First-principles data

| formula | symmetry | case | method | remark | result | lab value |
|---|---|---|---|---|---|---|
| Sr3MgAg2 | P4/mmm, no. 123 | - | AM05 | - | E_form -0.13 eV/atom | - |
| SnGeO4 | P21212, no. 18 | - | PBEsol | - | volume per atom 10.6 Å3/atom | - |
| HfMo3CN3 | Amm2, no. 38 | - | r²SCAN | - | ρ_calc 10.04 g/cm3; average nearest-neighbour interatomic distance 2.150 angstrom; lattice parameter along the a axis 2.996 angstrom; b lattice parameter 6.029 angstrom; unit-cell parameter c 9.527 angstrom; average of the 6 shortest interatomic distances from the Mo site 2.219 angstrom | - |
| Mg3Y | I4/mmm, no. 139 | - | r²SCAN | - | lattice parameter along the a axis 5.066 angstrom; unit-cell parameter c 15.52 angstrom; ρ_calc 2.698 g/cm3; average nearest-neighbour interatomic distance 3.164 angstrom | - |
| InNiSn | F-43m, no. 216 | - | PBEsol | without LO-TO splitting | ω_max(Γ) 180 1/cm | - |
| PtPd5 | Cmmm, no. 65 | - | r²SCAN | - | bulk modulus 199 GPa | - |
| Pd6CuAu2Zn3 | Cmmm, no. 65 | under 20 GPa | r²SCAN | - | D(E) averaged from about 0.4 eV below to about 0.4 eV above EF 0.239 states/eV per atom | - |
| ZrTaSnS6 | P3m1, no. 156 | under 3 GPa | r2SCAN+D3(BJ) | - | lattice parameter along the a axis 3.526 angstrom; unit-cell parameter c 16.86 angstrom; ρ_calc 5.334 g/cm3; average nearest-neighbour interatomic distance 2.514 angstrom; minimum distance from Ta to its nearest neighbors 2.490 angstrom; longest Ta bond length in the first coordination shell 2.490 angstrom | - |
| BeO | P42/mnm, no. 136 | -2% [110] uniaxial strain | PET-MAD-S 1.6 (machine-learned potential) | without LO-TO splitting | ω_max(Γ) 1000 1/cm | unstrained BeO (bromellite, P63mc): highest zone-centre phonon 1097 cm⁻¹ (Raman) |
| HgZn3S3Se | P3m1, no. 156 | - | DD-RSH-CAM | - | calculated direct band gap 2.335 eV | - |
| Be5STe4 | Imm2, no. 44 | - | PBEsol | - | hole eff. mass (directional harmonic avg.) 0.343 m0; shear modulus (VRH average) 44.24 GPa; polycrystalline Young's modulus (Hill) 108.2 GPa; isotropic Poisson ratio (VRH) 0.223; longitudinal wave velocity of the polycrystalline aggregate 5.077 km s⁻¹ | - |
| CdCN2 | R-3m, no. 166 | -1.5% [11-20] uniaxial strain | HSE06 | - | calculated direct band gap 3.702 eV | - |
| Al3B2As5 | Imm2, no. 44 | - | TM | - | volume per atom 18.7 Å3/atom | - |
| TiIn3 | I4/mmm, no. 139 | - | PBEsol+DMFT | - | maximum dynamically screened moment of a d shell in the paramagnetic state 0.255 μ_B; instantaneous d-shell moment (maximum over sites) 1.723 μ_B; m*/m_band 1.231 | - |
| Rb2PdTeSe | Imm2, no. 44 | - | PET-OMat-S (machine-learned potential) | - | softest optical mode frequency at q = 0 (negative if unstable) 46.14 1/cm | - |
| RbMgAgTe2 | I-4m2, no. 119 | +0.5% [001] uniaxial strain | PBEsol | doubtful: two programs disagree under PBEsol | ne − no -0.131 | - |